Calculated properties

Formula, Case, Method, Remark, Local s spin magnetization inside the PAW sphere [electrons], Spin-up minus spin-down p occupancy of the atom's PAW sphere [electrons], l = 2 spin population in the atom's PAW augmentation sphere [electrons]
"a-InGaZnO4 (low density, 4.75 g/cc)", "In atom (neighbours O at 2.01, 2.06, 2.07 and 2.10 Å; nearest metal Zn at 3.25 Å; 4.76 Å from the defect) at an O vacancy (charge +1; the missing O was bonded to 2 In and 1 Ga; nearest metals Ga at 1.7 Å, In at 2.3 Å, In at 2.3 Å, Ga at 3.3 Å and Zn at 3.3 Å)", LAK on r²SCAN geometries, a learned potential made the glass; this form is never the stable one in HSE06, 0.006, 0.003, 0.001